{"formula": "orthorhombic CuHfTiBi3", "sg": "Pmm2", "xc": "PET-OMat-S (machine-learned potential)", "ΔH_f [eV/atom]": 0.00}
{"formula": "trigonal Pt2S2SeTe", "sg": "P3m1", "xc": "r2SCAN+D3(BJ)", "ΔH_f [eV/atom]": 0.05}
{"formula": "monoclinic MgCd2ZnS4", "sg": "Cm", "xc": "PBEsol", "ΔH_f [eV/atom]": -0.87}
{"formula": "orthorhombic RbKTa2O6", "sg": "Amm2", "xc": "PBEsol", "ΔH_f [eV/atom]": -2.72}
{"formula": "In2Ga2SSe3", "case": "sheet", "xc": "PET-OMAD-S (machine-learned potential)", "ΔH_f [eV/atom]": -0.51}
{"formula": "orthorhombic W2VN3", "sg": "Pmn21", "xc": "PET-OMat-S (machine-learned potential)", "ΔH_f [eV/atom]": -0.62}
{"formula": "orthorhombic LiSnSb", "sg": "Cmc21", "xc": "PET-OMAD-S (machine-learned potential)", "ΔH_f [eV/atom]": -0.25}
{"formula": "rhombohedral In2Ga2P3As", "sg": "R3m", "xc": "optB88-vdW", "remark": "doubtful: it includes the strain energy of another functional's geometry", "ΔH_f [eV/atom]": -0.26}
{"formula": "rock-salt GeS", "sg": "Fm-3m", "xc": "r²SCAN", "ΔH_f [eV/atom]": -0.16, "measured": "GeS (orthorhombic, Pnma): formation enthalpy = -69 kJ/mol, or -0.358 eV/atom"}
{"formula": "rhombohedral Zr6CN3", "sg": "R3", "xc": "PET-OMAD-S (machine-learned potential)", "ΔH_f [eV/atom]": -1.44}
{"formula": "PbSrRu2O6", "sg": "Fm-3m", "xc": "vdW-DF-cx", "remark": "doubtful: it includes the strain energy of another functional's geometry", "ΔH_f [eV/atom]": -1.52}
{"formula": "orthorhombic Sr2ZrTiO6", "sg": "Amm2", "xc": "PBE+rVV10L", "remark": "doubtful: it includes the strain energy of another functional's geometry", "ΔH_f [eV/atom]": -3.28}